G0W0 with the Bethe-Salpeter equation (from r2SCAN) predicts that C$_6$H$_7$O$_2$N$_3$ (P2$_1$2$_1$2$_1$, orthorhombic) has a lowest zero-momentum exciton energy E$_X$ (G0W0/BSE) of 2.52 eV, a computed electron–hole binding energy counted in the optical gap E$_{opt}$ of 0.93 eV and a first singlet exciton binding energy using G0W0 levels of 0.93 eV. G0W0 with the Bethe-Salpeter equation (from r2SCAN) gives Zn4Si2O7(OH)2·H2O (Imm2) a lowest zero-momentum exciton energy E$_X$ (G0W0/BSE) of 5.97 eV and a computed electron–hole binding energy counted in the optical gap E$_{opt}$ of 0.83 eV.